[HISS] monoclinic HfO₂ [#14], Sr substitutional on Hf adjacent to the O vacancy (SrHf–VO), at the O site with 3 Hf neighbors (average distance 2.08 Å), spin moment 1 μB in the -1 charge state and 0 μB in the -2 charge state (remark: such values missed their lab check): relaxation energy (charge -1, from the geometry of charge -2) = 1.08 eV, Huang Rhys factor (charge -1, from the geometry of charge -2) = 32, effective phonon energy (charge -1, along the -1/-2 configuration coordinate) = 28 meV, relaxation energy (charge -2, from the geometry of charge -1) = 1.01 eV, Huang Rhys factor (charge -2, from the geometry of charge -1) = 31, effective phonon energy (charge -2, along the -1/-2 configuration coordinate) = 26 meV